Calculated properties

α-cristobalite SiO2(101) with 4.9 single silanols per nm², band of the Si-O stretch of OH bonded to Si (mixed with the bend of OH bonded to Si; motion of the slab's own bonds; the higher in wavenumber of 2 such; one mode per cell) at the reacting site before the step O-MoOCl3* + H2S → O-MoOCl2(SH)* + HCl (earlier: MoOCl4 binds at O-H and loses Cl as HCl), 1.6 nm² cell / r2SCAN+rVV10 (remark: such values missed their lab check in r2SCAN+rVV10) / wave number (harmonic) 941 cm⁻¹
the reaction RhCl(CO)2* → RhCl(CO)* + CO* on Rh(211) precovered with 11.2 H per nm², 1.07 nm² cell / optB88-vdW//rev-vdW-DF2 (remark: the same calculation in rev-vdW-DF2 missed its lab check on clean surfaces' barriers; the barrier may be too high, as the path starts above the reactants' lowest state; any barrier to entering the layer is left out) / E_a,app (from the gas-phase reactant) -3.31 eV
m-HfO₂, interstitial Rh, in its lowest form at each charge / r2SCAN (remark: not checked against measurements) / Ω_rel for q = +1 with E_F at the valence-band maximum 10.6 Å3 / relaxation volume in charge state +1 with the Fermi level at the conduction band minimum 11.4 Å3 / dE_f/dε_∥ ((001) biaxial strain, tension positive, charge state +1, E_F = E_VBM) -215 meV/% / dE_f/dε (uniaxial stress ∥ [100], tensile ε > 0, q = +1, E_F = E_VBM) -127 meV/%
Cl-terminated Si(100)-(2×1) (one Cl per dimer atom), etch step FNO(g) → F (held as an anion, near the surface but with no covalent bond to it) + NO (near the surface, with no covalent bond to it), with none of the surface's bonds parted, where the NO is held as a cation (the first reaction of FNO near the Si-Si back bond of (*Si)2(*SiCl)SiCl), 1.18 nm² cell / HSE06-D3(BJ)//r2SCAN+rVV10 with a CCSD(T) cluster correction (remark: r2SCAN+rVV10 missed its lab check on barriers; a lower path may exist; another bond may react more easily; the saddle may be that of another motion) / intrinsic activation barrier (referenced to the adsorbed reactants) 0.03 eV / ΔE_TS vs. isolated reactants -0.02 eV / reverse activation barrier 0.01 eV / overall E_a (max. rise from any state to a later state) 0.03 eV
α-GaN, Rh-for-Ga substitution, charge +1, spin 1/2, about C1 symmetry, nucleus: Ga with 4 N at 1.93 to 1.97 Å, 3.19 Å from the atom with the most spin / r2SCAN on HSE06 geometries / ⁶⁹Ga quadrupole coupling constant 11.1 MHz / Voronoi spin population of the atom -0.001 electrons
Cr at the Σ11 (113)[1-10] symmetric tilt grain boundary in bcc Mo, one solute atom per 0.99 nm² / PBEsol (remark: only its sign in r2SCAN was checked against measurements) / change in Griffith work of interfacial separation per solute atom (Rice-Wang, negative if embrittling), solute at the energetically preferred site on either fracture surface 0.87 eV
bare hexagonal La₂O₃(0001), ordered monolayer of the thiol C18H38S (R-SH → RS* + H*, R = octadecyl, H* on a surface anion), 3.74 molecules per nm², 2 per cell / rev-vdW-DF2 (remark: this kind of calculation missed its lab check; includes a rearrangement of the surface) / adlayer thickness from the outermost atom of the uncoated surface to that of the adsorbates, disregarding hydrogen 17.4 Å
V_O centre in the near-interface region of Al₂O₃ on cation-terminated In₀.₅Ga₀.₅As(001), 1.0 Å into the amorphous Al2O3 from interface 1, the upper cation-terminated (001) face of In0.5Ga0.5As against Al2O3, total charge 0, reaction: the O vacancy + H2 → 2 H on its cations / r2SCAN+rVV10 + transition-state theory with a kT/h prefactor (remark: one path at one site in one model; not checked against measurements) / log10 of the forward rate constant (s⁻¹) from the ZPE-corrected barrier at 125 °C 9.5 / log10 of the forward rate constant (s⁻¹) from the ZPE-corrected barrier at 400 °C 11.1 / log10 of the backward rate constant in s⁻¹, including ZPE correction, at 125 °C -7.3 / log10 of the backward rate constant in s⁻¹, including ZPE correction, at 400 °C 1.2
CH₃CHCHC(ads) → CH₂CHCHC(ads) + H(ads) on the Co(0001) surface / RPBE//rev-vdW-DF2 (remark: not checked against measurements) / ΔE_rxn (species adsorbed separately) -0.06 eV
Si-N bond breaking by H2O in the water-solvated SiF₃-NHSi(CH₃)₃ cluster model of SiCN, 3 further explicit waters, in pure water, associative path / r2SCAN-D4/SMD//B3LYP-D4 (remark: this method missed its lab check) / ΔG of the reactant complex vs. separated reactants (25 °C) 19.7 kJ/mol / ΔG‡(TS1) vs. separated reactants (Si–O formation, 25 °C) 25.2 kJ/mol / Gibbs energy change from the separated reactants to the first intermediate (adduct) at 25 °C 12.1 kJ/mol / Gibbs free energy of the second intermediate (adduct) relative to the separated reactants at 25 °C 14.6 kJ/mol / Gibbs energy ΔG at 25 °C of the third intermediate (an adduct) referenced to infinitely separated reactants -26.2 kJ/mol / relative free energy of the product complex (PC) at 25 °C, with the sum of the isolated reactants set to zero -65.4 kJ/mol
rhombohedral perovskite AlLaO₃, pair made of a Hf-for-Al substitution and a Ca-for-La substitution, in its lowest form at each charge / HSE06 (remark: rough, as the host's stress is far from linear; the supercell may bias an open shell's anisotropy; not checked against measurements) / lowest diagonal component of the elastic dipole tensor in its principal axes, for charge state +1 and a Fermi level at the valence band edge (positive if it swells the crystal) 12.8 eV / P_2 (principal elastic dipole components ordered P_1 ≤ P_2 ≤ P_3, positive = expansive), q = +1, E_F = E_VBM 17.5 eV / highest principal component of the elastic dipole tensor, P_max (charge state +1, Fermi level at the valence band maximum, positive for expansion of the host) 22.0 eV
clean rutile SnO₂(110) slab, ordered monolayer of the phosphonic acid C4H11O3P (R-PO(OH)2 → RPO3H* + H*, R = butyl, H* on a surface anion), 3.11 molecules per nm², 2 per cell / rev-vdW-DF2 (remark: sensitive to the slab's thickness; a proton has passed between the heads, so the equation gives their average form) / n(gauche) for the tail bonds 0 per cell / mean molecule–substrate bond count 1.5 per molecule / mean bonding distance between oxygen in the molecule and tin in the surface 2.10 Å
non-polar orthorhombic (Pbcn) HfO2 with N on 3.12% of the anion sites and compensating vacancies on 1.56% of the O sites, clamped to the polar phase's (111) plane at +2% biaxial strain, in its own lowest orientation, Hf32O61N2 cell / r2SCAN+rVV10 / mean q_B(Hf) 2.72 e / mean q_B(O) -1.37 e / mean q_B(N) -1.73 e
reaction AlH3(N(CH3)3)* → AlH2(N(CH3)3)* + H* on Al/Rh-terminated RhAl(110) precovered with 15.8 Al per nm², 1.01 nm² cell / harmonic transition-state theory on rev-vdW-DF2 (remark: this method missed its lab check on clean surfaces' barriers; the barrier may be too high, as the path starts above the reactants' lowest state; the surface itself rearranges; may be too fast, as any rise to the separated fragments isn't counted) / log₁₀ of the surface reaction probability per collision from the gas phase at 300 °C 0.0
diffusion of the interstitial C along the Σ5 (210)[001] symmetric tilt grain boundary in fluorite NiSi2 / RPBE (remark: not checked against measurements) / E_seg relative to the same defect in bulk NiSi₂ (negative = bound) -2.45 eV
non-crystalline In–Ga–Zn oxide with [In]:[Ga]:[Zn] = 1:3:2, In atom (with a share of the trapped electrons; neighbours O at 2.15, 2.16 and 2.35 Å; nearest metal Ga at 2.74 Å; 1.79 Å from the defect) at an O vacancy (charge 0; the missing O was bonded to 1 In and 2 Ga; nearest metals Ga at 1.8 Å, In at 1.8 Å, Ga at 2.8 Å, Ga at 3.3 Å and Zn at 3.3 Å) / r2SCAN (remark: not checked against measurements; a learned potential made the glass; with the core hole its sign may differ) / In 1s binding energy shift without final-state effects, relative to the In average in the defect-free film 0.27 eV / ΔE_B(In 1s, initial state) with respect to the same site in the defect-free cell -0.17 eV
Ir (Fm3̄m), Ti-H pair (Ti on Ir's site and interstitial H), 108-site supercell, 3.37 Å apart, sharing 3 host neighbours, H beside 6 Ir / RPBE on rescaled r2SCAN geometries (remark: not checked against measurements) / binding energy E_b (positive values indicate an attractive interaction) 0.051 eV
interstitial H near the interface of amorphous La2O3 on amorphous HfO2, 2.6 Å into the amorphous HfO2 from interface 1, bonded to 1 O at charge +1, bonded to 1 Hf + 2 La at charge -1 / HISS (remark: one site in one model; a metastable level in HSE06; the H stays a proton, with its electrons on the stack's own atoms; not converged with the cell's size; a charge may be bound only by the small cell; the same calculation in HSE06 missed its lab check) / thermodynamic charge-state transition energy (+1/0) measured from the valence band top of amorphous La₂O₃ 4.81 eV
gaseous Si(NMe2)(OMe)3, name: (dimethylamino)trimethoxysilane / binary-encounter-Bethe (BEB) theory on G0W0 levels//ωB97X-D3(BJ) (remark: not checked against measurements) / electron-impact total ionization cross section (TICS) at 10 eV 0.181 Å² / electron-impact total ionization cross section (TICS) at 12 eV 0.765 Å² / electron-impact total ionization cross section (TICS) at 15 eV 2.76 Å² / electron-impact total ionization cross section (TICS) at 20 eV 8.06 Å² / electron-impact total ionization cross section (TICS) at 30 eV 16.3 Å² / electron-impact total ionization cross section (TICS) at 50 eV 23.5 Å²
Br-substituted TiO₂-terminated tetragonal SrTiO₃(001), initially bare, with 5.0 O per nm² each swapped for 2 Br, reaction O(surface) + 2 HBr(g) → 2 Br(surface) + H2O(g), 1.21 nm² cell / HSE06//r2SCAN+rVV10 (remark: not checked against measurements; a rebuilt layer, which a real surface needn't reach) / mean reaction energy between zero coverage and this coverage -1.27 eV / average ΔE of reaction over the coverage range from 2.5 per nm² to the present coverage -0.73 eV
TaN (P6̄m2), Sb-for-Ta substitution, rich limits set by the pure elements or spontaneous vacancies, ignoring other compounds / r2SCAN (remark: not checked against measurements) / heat of solution of bulk antimony at the Ta-rich limit 6.11 eV / heat of solution of bulk antimony at the N-rich limit 3.46 eV
4H-SiC(0001) (H-covered, one H atop each uppermost Si), recoil ejection of C from the surface, kick along the outward normal to the C atom, which has 4 C-Si bonds to the surface and lies 2.10 Å below the highest atom, 0.98 nm² cell at 0 K / r2SCAN molecular dynamics (remark: not checked against measurements) / est. post-escape outward K.E. of C (recoil energy 19.71 eV) 0.53 eV / est. post-escape outward K.E. of C (recoil energy 20.62 eV) 1.60 eV / est. post-escape outward K.E. of C (recoil energy 23.52 eV) 4.93 eV
Cl transfer to the surface (SiHCl₃* → SiHCl₂* + Cl*) on the Si-terminated Mo₃Si(110) slab with a preadsorbed Br layer of 7.4 atoms nm⁻², 1.35 nm² cell / RPBE//rev-vdW-DF2 (remark: not checked against measurements; an adsorbed state may be short-lived) / ΔE_rxn (species adsorbed separately) 3.12 eV
reaction Ni(EtCp)2* → Ni(cyclo[C(CHCH3)CHCHCHCH])(EtCp)* + H* on Ni-terminated δ-Ni2Si(100) (axes b < a < c) / harmonic transition-state theory on optB88-vdW//rev-vdW-DF2 (remark: the same calculation in rev-vdW-DF2 missed its lab check on barriers; an adsorbate's ring lies on the surface, and has nearly left its metal) / base-10 logarithm of the per-site reverse rate constant in s⁻¹ at 300 °C and unit coverages -11.0
MgO (Fm3̄m), pair made of a F-for-O substitution and an Al-for-Mg substitution, charge 0 / r2SCAN / O Bader charge (mean of 4 atoms, 3.6 Å from defect centre) -1.67 e / q_Bader(Mg) for one atom 5.5 Å from the defect center 1.67 e
reaction Al(iPr-amd)I2* → Al(iPr-amd)I* + I* on Al/Cu-terminated θ-CuAl2(101), iPr-amd: N,N'-diisopropylacetamidinate / rev-vdW-DF2 (remark: this method missed its lab check) / intrinsic activation energy of the surface step, from the adsorbed reactant 0.10 eV / E_a,app (from the gas-phase reactant) -1.25 eV
an O vacancy with added N near the interface of amorphous SiO2 on monolayer MoS2, 1.8 Å into the amorphous SiO2 from interface 1 / TASK (remark: one site in one model; shallow levels aren't counted) / thermodynamically stable charge state for a Fermi energy at the VBM of single-layer MoS₂ 0.00 e / thermodynamically stable charge state q at E_F = E_c of monolayer MoS₂ -1 e
layered hexagonal (held flat) Al0.75Sc0.25N with Zn on 2.08% of the cation sites and Zr on 2.08% of the cation sites, stress-free, one quasi-random Al34Sc12ZrZnN48 cell / r2SCAN (remark: not checked against measurements) / energy relative to the wurtzite-type (B4) structure 122.8 meV per formula unit
Ta₂N (P3̄1m), interstitial C, another low site, C takes a site of N and pushes that atom out, C next to 6 Ta, host N displaced off the lattice sites, 0.04 Å from the nearest ideal N site / RPBE on rescaled r2SCAN geometries (remark: not checked against measurements; the lowest interstitial has a host atom off its site, which may take a high barrier to reach) / energy relative to r2SCAN's most stable site (C next to 6 Ta, host N displaced off the lattice sites), without zero-point energy 0.07 eV
tellurium-doped AlSb (F-43m) with a dopant concentration of 2.7×10²⁰ atoms/cm³ (1.56% of the antimony replaced), periodic array of neutral dopants, at the undoped r2SCAN+rVV10 lattice, no spin-orbit coupling / LAK on r2SCAN geometries (remark: not checked against measurements) / number of conduction electrons per impurity atom 1
α-Al₂O₃ (R3̄c), Be-for-Al substitution, charge 0, spin 1/2, about C1 symmetry, nucleus: O with 4 Al at 1.87 to 2.03 Å, 2.46 Å from the atom with the most spin / HSE06 / isotropic ¹⁷O hyperfine constant A_iso -20.0 MHz / anisotropic part b of the ¹⁷O hyperfine interaction (A∥ = a_iso + 2b) -22.8 MHz / ¹⁷O C_Q -0.97 MHz / quadrupolar asymmetry parameter η_Q 0.82 / Voronoi spin population of the atom 0.130 electrons / s-orbital spin population in the atom's PAW sphere 0.003 electrons
an O vacancy near the interface of SiO2 on Si(111), 2.2 Å into the amorphous SiO2 from interface 2, at a site bonded to 2 Si / HSE06 (remark: one site in one model; one charge is only metastable; its rebonding leaves an atom further out short of a bond; this method missed its lab check) / (+2/0) charge transition level above the Si VBM -0.35 eV / E_c − E(+2/0), Si 1.47 eV / thermodynamic charge-state transition energy (+2/0) measured from the valence band top of amorphous SiO₂ 3.27 eV / depth of the (+2/0) defect level below the conduction band edge of amorphous SiO₂ 4.20 eV